[r2SCAN+rVV10, by a search for non-collinear orders] Cu2TcCl6 in R-3: total magnetization from a noncollinear calculation = 0.00 μB per formula unit
[r2SCAN+U ΔSCF, scaled to measurement] KYP2O7 in P21/m: estimated position of the lowest-energy 4f–5d absorption of trivalent cerium = 3.95 eV
[r2SCAN+rVV10] Ga3AsTe3 in Cm, no. 8: bulk modulus B0 = 43 GPa
[the study of a defect in HSE06 (with r2SCAN's lattice and size correction)] double perovskite strontium zinc tungstate in P2_1/c, no. 14, strontium self-interstitial (Sr_{i}): deepest defect energy level above the VBM or below the CBM, whichever is closer (DFT-HSE06) = 0.85 eV
[HSE06] cadmium uranium oxide (Cd2UO5) in C2/c, no. 15: bulk modulus K at the HSE06 level = 100 GPa, modulus of rigidity from HSE06 = 29 GPa, HSE06 Young's modulus = 79 GPa
[HSE06] SrBiO3 in P21/c: formation energy = -1.79 eV/atom
[r2SCAN, from the Fermi surface] NiCuAl intermetallic in P3m1, no. 156: mean plasma energy ħω_p = 6.82 eV
[r²SCAN] Sc5Pd2Bi in I4/mcm: bulk modulus B0 = 81 GPa
[RPBE] scandium platinum silicide (Sc2Pt3Si5) in Ibam, no. 72, (1 0 1)-oriented surface: energy of carbon adsorption with the revised Perdew–Burke–Ernzerhof (RPBE) functional = 2.61 eV
[r²SCAN] strontium indium phosphide (SrIn2P2) in P6_3/mmc, no. 194: modulus of elasticity in shear = 38 GPa, elastic modulus (E) = 93 GPa
[r2SCAN+rVV10] Ag6Au7 in R-3m: formation energy = 0.03 eV/atom
[the study of a defect (r2SCAN, against HSE06's band edges)] bismuth tantalate in P-1, no. 2, chlorine interstitial (Cl_{i}): E_form (mid-gap Fermi level, growth conditions favoring the defect) = 2.71 eV, formation energy of the interstitial with the Fermi level at midgap, referenced to the pure element = 1.51 eV
[r²SCAN] lithium tantalum oxide (LiTaO2) in P6_3/mmc, no. 194, (0001)-oriented surface: IP = 1.60 eV
[r2SCAN0] yttrium scandium chromium oxide (Y8Sc7CrO24) in P-1, no. 2 (remark: the magnetic order is undecided): magnetization M = 0.07 μB/atom
[G0W0 from r2SCAN (with r2SCAN's spin-orbit coupling added)] Al2SiTe in I-42d, no. 122: calculated smallest direct gap from G0W0 with spin-orbit coupling = 1.66 eV, lowest direct bandgap relative to the fundamental bandgap (one-shot GW with spin-orbit interaction) = 0.00 eV
[PET-MAD, on structures that it relaxed and DFT didn't] Ti2SiN(10-10) surface in P6_3/mmc, no. 194 (remark: on (10−10), next to Si and Ti): energy barrier for dissociating gaseous H2 on the surface from a machine learning force field (MLFF), with structures optimised by the same model = 0.32 eV, ΔE‡(H2* dissociation, MLIP//MLIP) = 0.62 eV, MLIP transition-state energy for H2 dissociation on MLIP-relaxed structures = 0.32 eV, MLIP energy of adjacent coadsorbed H2 fragments (MLIP-relaxed structures) = 0.20 eV
[r²SCAN] Sc2In in P63/mmc, (11-20) surface: work function Φ = 3.81 eV
[the study of doping limits (r2SCAN, against HSE06's band edges)] Ti3GeO8 in C222, no. 21: upper limit of the Fermi level under n-type doping, measured down from the CBM = -0.09 eV, EF − EV at the p-type doping limit = 1.77 eV
[r2SCAN+rVV10] copper tin telluride (Cu2SnTe3) in Imm2, no. 44, (0 1 0)-oriented surface: surface energy γ = 0.44 J/m2
[r2SCAN+rVV10] rubidium bismuth selenide (Rb3BiSe3) in P2_13, no. 198: bulk modulus B0 = 14 GPa
[r²SCAN] rubidium yttrium oxide (RbYO2) in R-3m, no. 166: magnetization M = 0.00 μB/atom
[the study of adsorption in HSE06+D4 (starting from r2SCAN's structures)] zirconium ruthenium silicide (ZrRuSi) in P-62m, no. 189, (0001)-oriented surface: E_ads(H) from HSE06+D4 = -1.268 eV
[r2SCAN+D4] alpha-molybdenum(VI) oxide in Pnma, no. 62: formation energy = -2.07 eV/atom [experiment: formation enthalpy = -745 kJ/mol (orthorhombic, 298 K)]
[HSEsol] HfZn8Si7Sb16 in I-4: magnetization M = 0.00 μB/atom
[r²SCAN] MnFe4Ga intermetallic in P-1, no. 2: formation energy = -0.05 eV/atom
[r²SCAN] thallium dysprosium sulfide (TlDy6S4) in C2/m, no. 12: formation energy = -1.71 eV/atom
[r2SCAN+rVV10] PdIn24As7Se24 in P1 (remark: the magnetic order is undecided): maximum on-site magnetic moment = 0.08 μB, net magnetization = 0.01 T
[r²SCAN] monoclinic hafnium tetrafluoride: formation energy = -4.07 eV/atom [experiment: formation enthalpy = -461.4 kcal/mol (monoclinic, 298 K)]
[r2SCAN, with faces that a learned potential relaxed and DFT didn't] sodium copper zirconium selenide (NaCuZrSe3) in Pnma, no. 62: nanoparticle formation energy ΔEf at a size of 5 nm, using slab models relaxed only with a machine-learned interatomic potential = -1.156 eV/atom
[r2SCAN+rVV10] AcSeBr in P2_1/c, no. 14: formation energy = -2.36 eV/atom
[r²SCAN] A15 PtTi3: formation energy = -0.69 eV/atom
[r²SCAN] nickel(3 3 1) surface in Fm-3m, no. 225, spin-restricted: surface energy γ = 2.63 J/m2 [experiment: Ni (Fm-3m): mean surface energy = 1.86 J/m² (in ultra high vacuum or helium)]